First-principles data

formula & symmetry & case & theory & remark & result \\
\hline
MgV6P4 & P-6m2 & Sb substituting for P (6-fold site), 1 in 12 & r2SCAN+SOC & - & average DOS within approximately ±0.4 eV of the Fermi level 0.770 states/eV per atom \\
CsClF6 & R-3 & (11-20) surface, 11.8 Å film & LDA & - & surface formation energy 0.18 J/m^2 \\
CaAu$_2$Si$_2$ & - & (100)-cut slab, approx. thickness 11 Å, Ag instead of the outermost Au & PBEsol & - & nearest-neighbor distance averaged over all atoms 2.567 angstrom; separation of the outermost nuclei along the surface normal 8.843 angstrom; distance from a substituted site to the nearest host atom in the film 2.479 angstrom \\
CdZn$_3$S$_2$Se$_2$ & Cm & gold incorporated on the cadmium sublattice (Au$_{Cd}$), 1 in every 4 substituted & GAM & doubtful: it includes the strain energy of another functional's geometry & substitution energy 2.24 eV \\
La$_3$GaO & P4/mmm & (110) surface plane, 10.7 Å thick & r²SCAN & - & average DOS within approximately ±0.2 eV of the Fermi level 0.871 states/eV per atom \\
Cs2Al2P2S & C2/m & (110) surface, 11.2 Å film & TM & - & calculated bandgap 1.96 eV \\
ScZr2N3 & - & (10-10) film, about 11 Å thick ({211} on the underlying cubic axes), with O for the outermost N & PBEsol & - & nearest-neighbor distance averaged over all atoms 2.166 angstrom; separation of the outermost nuclei along the surface normal 9.848 angstrom; distance from a substituted site to the nearest host atom in the film 2.011 angstrom \\
Ba2HfS4 & P21/m & neutral Hf-on-Ba antisite (6-fold site), 28-atom cell & PBEsol0 & - & calculated largest spacing between adjacent energy levels near the Fermi level 2.408 eV; net magnetic moment of the simulation cell (spin only) 2 μB; largest on-site spin moment 0.791 μB \\
Cs2PbSn2Te4 & C2/m & neutral Pb interstitial, 27-atom cell & HSE12 & - & calculated largest spacing between adjacent energy levels near the Fermi level 0.998 eV; calculated gap between the highest occupied and lowest unoccupied levels 0.998 eV \\
ferroelectric LiTaO3 & R3c & Te substituting for Ta, 25% Te & LDA & doubtful & net magnetic moment of the simulation cell (spin only) 0.335 μB; largest on-site spin moment 0.040 μB \\
Sc$_2$BiTe & R3m & neutral vacant tellurium site (Va$_{Te}$), 28-atom host supercell & HSE03 & - & average DOS within approximately ±0.4 eV of the Fermi level 0.591 states/eV per atom \\
Pd$_2$Cu$_7$Al$_2$Sn & Imm2 & - & PET-OMat-S (machine-learned potential) & - & polycrystalline transverse sound velocity 2.010 km/s; Debye temperature Θ$_D$ from the average sound velocity 282.6 K \\
MgCd$_3$Hg$_4$Te$_8$ & Pmm2 & neutral fluorine in an interstitial position (F$_{i}$), 32-atom host supercell & r²SCAN & - & largest atomic shift in the host crystal 0.465 angstrom \\
Ru3IrNiAl5 & P4mm & Cu substituting for Ni, 1 in 4 & HSE06 & - & average DOS within approximately ±0.4 eV of the Fermi level 0.269 states/eV per atom \\
Ni$_3$Al$_8$ & C2/m & gold incorporated on the nickel sublattice (Au$_{Ni}$) (next to 12 Al), 1 in every 9 substituted & r2SCAN+rVV10 & - & substitution energy 0.79 eV \\
NbFeIrAl & F$\bar{4}$3m & (110) surface plane, 4.3 Å thick & optPBE-vdW & doubtful & work function 4.59 eV \\
TaRuCu$_2$ & I4/mmm & (100) surface plane, 9.1 Å thick & r²SCAN & - & calculated bandgap 0.00 eV \\
Hf$_2$CoGe$_2$ & Cmmm & iridium incorporated on the cobalt sublattice (Ir$_{Co}$), 1 in every 6 substituted & PBEsol & - & average DOS within approximately ±0.4 eV of the Fermi level 0.455 states/eV per atom \\
Ti$_4$VGe$_3$ & C2/c & manganese incorporated on the vanadium sublattice (Mn$_{V}$), 1 in every 4 substituted & PBEsol & - & average DOS within approximately ±0.4 eV of the Fermi level 0.854 states/eV per atom \\
In4GaTe3Se2 & C2/m & - & LDA & - & average DOS within approximately ±0.4 eV of the Fermi level 0.446 states/eV per atom \\
Ti$_2$Pt$_9$Ge & P4/mmm & - & LDA & doubtful: the average over energy may be far from the value at the Fermi level itself, and can even change the other way & average DOS within approximately ±0.4 eV of the Fermi level 0.626 states/eV per atom \\
TiSi$_3$TaC$_5$ & P3m1 & nitrogen incorporated on the carbon sublattice (N$_{C}$) (site 2 of 5), 1 in every 20 substituted & r2SCAN+D3(BJ)+SOC & - & substitution energy -1.48 eV \\
MgCd$_2$ZnS$_4$ & I$\bar{4}$ & - & r²SCAN & - & length of lattice vector a 5.708 angstrom; lattice parameter c 11.34 angstrom \\
delta-Al$_3$Ni$_2$ & - & bismuth incorporated on the nickel sublattice (Bi$_{Ni}$), 1 in every 12 substituted & HSE06 & - & average DOS within approximately ±0.4 eV of the Fermi level 0.168 states/eV per atom \\